* cubic NaBa2AgH6 (Fm-3m): DFT-r2SCAN shortest Ag–H distance 2.01 Å, shortest Na–H distance 2.18 Å, shortest Ba–H distance 2.96 Å
* orthorhombic mercuric sulfate (Pmn21): DFT-r2SCAN shortest S–O distance 1.48 Å, shortest Hg–O distance 2.25 Å
* orthorhombic GdYS3 (Pnma): DFT-r2SCAN shortest Y–S distance 2.73 Å, shortest Gd–S distance 2.76 Å
* CoTaNbO6 (P42nm): r²SCAN+U shortest Nb–O distance 1.97 Å, shortest Ta–O distance 1.97 Å, shortest Co–O distance 2.09 Å
* trigonal Ta2NbFe8Ga (P3m1): DFT-r2SCAN shortest Fe–Fe distance 2.37 Å, shortest Fe–Ga distance 2.78 Å, shortest Ta–Fe distance 2.78 Å, shortest Nb–Fe distance 2.80 Å
* triclinic PbCeAg2Br8 (P-1): r²SCAN+rVV10 shortest Ag–Br distance 2.59 Å, shortest Ce–Br distance 2.76 Å, shortest Pb–Br distance 2.98 Å
* monoclinic Ca6Zn2O (P21/c): DFT-r2SCAN shortest Ca–O distance 2.44 Å, shortest Ca–Zn distance 3.03 Å
* monoclinic C15H16N4O2 (Cc): r²SCAN+rVV10 shortest H–N distance 1.02 Å, shortest C–H distance 1.08 Å, shortest C–O distance 1.24 Å, shortest C–N distance 1.33 Å
* orthorhombic La2Ag5Ga3 (Ibam): DFT-r2SCAN shortest Ag–Ga distance 2.55 Å, shortest La–Ag distance 3.24 Å
* rhombohedral Y4Ir2Ag (R-3m): DFT-r2SCAN shortest Y–Ir distance 2.89 Å, shortest Y–Ag distance 3.03 Å
* MgCuAu2 (Fm-3m): DFT-r2SCAN shortest Cu–Au distance 2.74 Å, shortest Mg–Au distance 2.74 Å
* trigonal CdRhPuO6 (P-31c): r²SCAN+U shortest Rh–O distance 2.01 Å, shortest Pu–O distance 2.03 Å, shortest Cd–O distance 2.28 Å
* Rb2Sb2Te3S (P1): r²SCAN+rVV10 shortest Sb–S distance 2.39 Å, shortest Sb–Te distance 2.78 Å, shortest Rb–S distance 3.32 Å
* triclinic Tl2FeSbO6 (P1): r²SCAN+U shortest Sb–O distance 1.98 Å, shortest Fe–O distance 2.05 Å, shortest Tl–O distance 2.21 Å
* rhombohedral Sc2In2S (R-3m): DFT-r2SCAN shortest Sc–S distance 2.53 Å, shortest In–In distance 2.82 Å
* rhombohedral La2Fe2Ni15 (R-3m): DFT-r2SCAN shortest Fe–Fe distance 2.28 Å, shortest Ni–Ni distance 2.38 Å, shortest La–Ni distance 2.99 Å
* CoFeCrO4 (P41): r²SCAN+U shortest Fe–O distance 1.89 Å, shortest Cr–O distance 1.97 Å, shortest Co–O distance 2.05 Å
* orthorhombic YbPdGe (Imm2): DFT-r2SCAN shortest Pd–Ge distance 2.54 Å, shortest Yb–Pd distance 2.93 Å, shortest Yb–Ge distance 3.00 Å
* Ca2Ni4SiP3 (P4mm): DFT-r2SCAN shortest Ni–P distance 2.26 Å, shortest Ni–Si distance 2.29 Å, shortest Ca–P distance 2.99 Å
* cubic RhIrGa2 (Fm-3m): DFT-r2SCAN shortest Ir–Ga distance 2.61 Å, shortest Rh–Ga distance 2.61 Å
* orthorhombic K2LiGaBi2 (Ibam): r²SCAN+rVV10 shortest Ga–Bi distance 2.82 Å, shortest Li–Bi distance 2.98 Å, shortest K–Bi distance 3.51 Å
* monoclinic Li3NpSe4 (P2/c): DFT-r2SCAN shortest Np–Se distance 2.67 Å, shortest Li–Se distance 2.72 Å
* orthorhombic CoPtZn6 (Fmmm): DFT-r2SCAN shortest Co–Zn distance 2.61 Å, shortest Pt–Zn distance 2.61 Å, shortest Zn–Zn distance 2.65 Å
* LaMgPtAu (R3m): DFT-r2SCAN shortest Mg–Pt distance 2.71 Å, shortest Mg–Au distance 2.78 Å, shortest La–Au distance 3.14 Å
* CsGa3 (I-4m2): DFT-r2SCAN shortest Ga–Ga distance 2.46 Å, shortest Cs–Ga distance 3.69 Å, shortest Cs–Cs distance 3.74 Å
* cubic V6MnNi (Pm-3): DFT-r2SCAN shortest V–V distance 2.32 Å, shortest V–Mn distance 2.60 Å, shortest V–Ni distance 2.61 Å
* YGaSn2 (P4/mmm): DFT-r2SCAN shortest Sn–Sn distance 3.18 Å, shortest Y–Ga distance 3.18 Å
* Pu7SeBr12 (R-3): r²SCAN+U shortest Pu–Se distance 2.95 Å, shortest Pu–Br distance 2.98 Å
* rhombohedral Ba8RhP3Cl4 (R-3m): r²SCAN+rVV10 shortest Ba–Rh distance 3.09 Å, shortest Ba–P distance 3.15 Å, shortest Ba–Cl distance 3.34 Å
* Ra2EuUO6 (P21/c): DFT-r2SCAN shortest U–O distance 2.13 Å, shortest Eu–O distance 2.36 Å, shortest Ra–O distance 2.81 Å
* rhombohedral Y8ZnTe4Se3 (R-3m): r²SCAN+rVV10 shortest Y–Zn distance 2.80 Å, shortest Y–Se distance 2.86 Å, shortest Y–Te distance 3.08 Å
* monoclinic CaMoSbO6 (C2/c): r²SCAN+U shortest Mo–O distance 1.92 Å, shortest Sb–O distance 1.95 Å, shortest Ca–O distance 2.37 Å